Computed values

K3TlBe2F8 (potassium thallium beryllium fluoride) [P-3m1] by r2SCAN → conduction-band density-of-states effective mass 3.9 mₑ, effective conduction band density of states (300 K) 1.9e+20 cm^-3, spacing of the two lowest CBs 0.82 eV, hole effective mass 16 mₑ, valence-band density-of-states effective mass 16 mₑ, effective valence band density of states (300 K) 1.6e+21 cm^-3
NpCm2O6 [P-3m1] by r2SCAN → conduction-band density-of-states effective mass 9.9 mₑ, effective conduction band density of states (300 K) 7.8e+20 cm^-3, gap to the next-higher conduction band in the same spin channel 0.14 eV, hole effective mass 8.4 mₑ, valence-band density-of-states effective mass 10 mₑ, effective valence band density of states (300 K) 8.2e+20 cm^-3
CaCd2F6 (calcium cadmium fluoride) [P42/mnm] by r2SCAN → conduction-band density-of-states effective mass 0.53 mₑ, effective conduction band density of states (300 K) 9.8e+18 cm^-3, spacing of the two lowest CBs 1.27 eV, hole effective mass 3.3 mₑ, valence-band density-of-states effective mass 11 mₑ, effective valence band density of states (300 K) 9.7e+20 cm^-3
EuGa3(BO3)4 [C2] by r2SCAN → conduction-band density-of-states effective mass 11 mₑ, effective conduction band density of states (300 K) 8.9e+20 cm^-3, gap to the next-higher conduction band in the same spin channel 4.92 eV, E_CBM(opposite spin) − E_CBM 3.95 eV, hole effective mass 3.0 mₑ, valence-band density-of-states effective mass 2.0 mₑ
Fr3KPo2 [P-4m2] by r2SCAN+rVV10 → conduction-band density-of-states effective mass 0.26 mₑ, effective conduction band density of states (300 K) 3.3e+18 cm^-3, spacing of the two lowest CBs 1.15 eV, hole effective mass 1.9 mₑ, valence-band density-of-states effective mass 1.9 mₑ, effective valence band density of states (300 K) 6.6e+19 cm^-3
Rb3CuBr5 (rubidium copper bromide) [Ibam] by r2SCAN+rVV10 → conduction-band density-of-states effective mass 7.9 mₑ, effective conduction band density of states (300 K) 5.6e+20 cm^-3, gap to the next-higher conduction band in the same spin channel 0.00 eV, E_CBM(opposite spin) − E_CBM 3.96 eV, hole effective mass 3.2 mₑ, valence-band density-of-states effective mass 2.7 mₑ
AmNbO4 (americium niobium oxide) [P2/c] by r2SCAN → conduction-band density-of-states effective mass 9.6 mₑ, effective conduction band density of states (300 K) 7.5e+20 cm^-3, gap to the next-higher conduction band in the same spin channel 1.17 eV, hole effective mass 27 mₑ, valence-band density-of-states effective mass 29 mₑ, effective valence band density of states (300 K) 4e+21 cm^-3
CsFeCl4 [Pnma] by r2SCAN+U+rVV10 → conduction-band density-of-states effective mass 23 mₑ, effective conduction band density of states (300 K) 2.7e+21 cm^-3, gap to the next-higher conduction band in the same spin channel 0.00 eV, hole effective mass 2.1 mₑ, valence-band density-of-states effective mass 4.7 mₑ, effective valence band density of states (300 K) 2.5e+20 cm^-3
NpIBrF [R3m] by r2SCAN+rVV10 → conduction-band density-of-states effective mass 20 mₑ, effective conduction band density of states (300 K) 2.3e+21 cm^-3, gap to the next-higher conduction band in the same spin channel 0.08 eV, E_CBM(opposite spin) − E_CBM 0.72 eV, hole effective mass 36 mₑ, valence-band density-of-states effective mass 20 mₑ
C7H8N2O4S [P-1] by r2SCAN+rVV10 → conduction-band density-of-states effective mass 9.5 mₑ, effective conduction band density of states (300 K) 7.3e+20 cm^-3, spacing of the two lowest CBs 0.06 eV, hole effective mass 12 mₑ, valence-band density-of-states effective mass 11 mₑ, effective valence band density of states (300 K) 9.6e+20 cm^-3
Cs2Mo4O13 (cesium molybdenum oxide) [P-1] by r2SCAN → conduction-band density-of-states effective mass 12 mₑ, effective conduction band density of states (300 K) 1e+21 cm^-3, spacing of the two lowest CBs 0.05 eV, hole effective mass 47 mₑ, valence-band density-of-states effective mass 18 mₑ, effective valence band density of states (300 K) 1.9e+21 cm^-3
C4H8MnN2O6 [C2/c] by r2SCAN+U+rVV10 → conduction-band density-of-states effective mass 6.5 mₑ, effective conduction band density of states (300 K) 4.1e+20 cm^-3, gap to the next-higher conduction band in the same spin channel 0.00 eV, hole effective mass 18 mₑ, valence-band density-of-states effective mass 12 mₑ, effective valence band density of states (300 K) 1e+21 cm^-3
Ag3Co(CN)6 [P-31m] by r2SCAN → conduction-band density-of-states effective mass 5.2 mₑ, effective conduction band density of states (300 K) 3e+20 cm^-3, spacing of the two lowest CBs 0.00 eV, hole effective mass 2.3 mₑ, valence-band density-of-states effective mass 3.9 mₑ, effective valence band density of states (300 K) 1.9e+20 cm^-3
Nb12O29(SeO4) [C2] by r2SCAN → conduction-band density-of-states effective mass 1.8 mₑ, effective conduction band density of states (300 K) 5.9e+19 cm^-3, spacing of the two lowest CBs 0.11 eV, hole effective mass 8.5 mₑ, valence-band density-of-states effective mass 7.8 mₑ, effective valence band density of states (300 K) 5.5e+20 cm^-3
C6H4BrCu2N5 [Cc] by r2SCAN+rVV10 → conduction-band density-of-states effective mass 8.1 mₑ, effective conduction band density of states (300 K) 5.7e+20 cm^-3, spacing of the two lowest CBs 0.00 eV, hole effective mass 5.2 mₑ, valence-band density-of-states effective mass 5.8 mₑ, effective valence band density of states (300 K) 3.5e+20 cm^-3
BiTaO4 (bismuth tantalum oxide) [P-1] by r2SCAN → conduction-band density-of-states effective mass 3.7 mₑ, effective conduction band density of states (300 K) 1.8e+20 cm^-3, spacing of the two lowest CBs 0.02 eV, hole effective mass 1.5 mₑ, valence-band density-of-states effective mass 2.4 mₑ, effective valence band density of states (300 K) 9.6e+19 cm^-3
Ca5N2S2 [C2/m] by r2SCAN → conduction-band density-of-states effective mass 0.41 mₑ, effective conduction band density of states (300 K) 6.6e+18 cm^-3, spacing of the two lowest CBs 0.91 eV, hole effective mass 2.2 mₑ, valence-band density-of-states effective mass 2.4 mₑ, effective valence band density of states (300 K) 9.6e+19 cm^-3
CsV3[BP2O8(OH)2]2·2H2O [C2/m] by r2SCAN+U → conduction-band density-of-states effective mass 9.6 mₑ, effective conduction band density of states (300 K) 7.5e+20 cm^-3, gap to the next-higher conduction band in the same spin channel 0.27 eV, E_CBM(opposite spin) − E_CBM 1.28 eV, hole effective mass 9.2 mₑ, valence-band density-of-states effective mass 7.9 mₑ
BaCuAsS3 [Pbam] by r2SCAN → conduction-band density-of-states effective mass 0.93 mₑ, effective conduction band density of states (300 K) 2.2e+19 cm^-3, spacing of the two lowest CBs 0.00 eV, hole effective mass 2.5 mₑ, valence-band density-of-states effective mass 4.2 mₑ, effective valence band density of states (300 K) 2.2e+20 cm^-3
ErTmH2I4 [P-6m2] by r2SCAN+rVV10 → conduction-band density-of-states effective mass 3.4 mₑ, effective conduction band density of states (300 K) 1.6e+20 cm^-3, spacing of the two lowest CBs 0.43 eV, hole effective mass 1.0 mₑ, valence-band density-of-states effective mass 1.8 mₑ, effective valence band density of states (300 K) 6.2e+19 cm^-3
SmMg2H7 (samarium magnesium hydride) [P41212] by r2SCAN → conduction-band density-of-states effective mass 4.2 mₑ, effective conduction band density of states (300 K) 2.2e+20 cm^-3, spacing of the two lowest CBs 0.00 eV, hole effective mass 1.0 mₑ, valence-band density-of-states effective mass 3.9 mₑ, effective valence band density of states (300 K) 2e+20 cm^-3
Tl2BaSnSe4 (thallium barium tin selenide) [I-42m] by r2SCAN+rVV10 → conduction-band density-of-states effective mass 1.1 mₑ, effective conduction band density of states (300 K) 2.9e+19 cm^-3, spacing of the two lowest CBs 0.64 eV, hole effective mass 0.40 mₑ, valence-band density-of-states effective mass 0.42 mₑ, effective valence band density of states (300 K) 6.9e+18 cm^-3
LiBaCoH6 (lithium barium cobalt hydride) [P312] by r2SCAN → conduction-band density-of-states effective mass 5.1 mₑ, effective conduction band density of states (300 K) 2.9e+20 cm^-3, spacing of the two lowest CBs 1.89 eV, hole effective mass 14 mₑ, valence-band density-of-states effective mass 24 mₑ, effective valence band density of states (300 K) 2.9e+21 cm^-3
Nd3ReO7 (neodymium rhenium oxide) [Cmcm] by r2SCAN → conduction-band density-of-states effective mass 5.6 mₑ, effective conduction band density of states (300 K) 3.3e+20 cm^-3, gap to the next-higher conduction band in the same spin channel 0.64 eV, hole effective mass 3.5 mₑ, valence-band density-of-states effective mass 5.2 mₑ, effective valence band density of states (300 K) 3e+20 cm^-3